Computed values

compound & symmetry & case & theory & remark & lowest ω$_{opt}$(Γ) (< 0 if imaginary) [cm^-1] \\
\hline
trigonal TaNbC & P$\bar{3}$m1 & under biaxial strain of +1.5% in the (11$\bar{2}$0) plane, other dimensions fixed & PET-OMat-S (machine-learned potential) & - & 51.59 \\
tetragonal KCdSb & P4/nmm & under biaxial strain of -3% in the (001) plane, other dimensions fixed & DFT-LDA & doubtful: the k-mesh, or the interpolation on it, may be too coarse & 29.44 \\
trigonal HgZnSeTe & P3m1 & - & GGA-PBEsol & - & 25.03 \\
SnSi9 & R3m & - & GGA-PBE & - & 53.83 \\
L12 Ag$_3$Au & - & - & GGA-PBEsol & - & 104.6 \\
orthorhombic TiTaSi$_2$ & Pmm2 & - & DFT-LDA & - & 112.6 \\
trigonal YInN$_2$ & P3m1 & - & PET-OMAD-S (machine-learned potential) & - & 100.3 \\
cubic Ba$_2$AgSb & Fm$\bar{3}$m & [110]–[001] shear strain: +1.12% & revPBE+D3(BJ) & - & 67.03 \\
trigonal BaCd$_2$P$_2$ & P$\bar{3}$m1 & (0001)-plane biaxial strain: -0.8% & GGA-PBE & - & 67.91 \\
rhombohedral ScIn$_2$GaO$_6$ & R3 & - & GGA-PBEsol & - & 135.8 \\
orthorhombic Fe$_2$CoNi$_5$ & Pmmm & - & EAM (force field) & - & 149.7 \\
H$_2$FeO$_2$ & - & atomically thin sheet & WC & - & 242.5 \\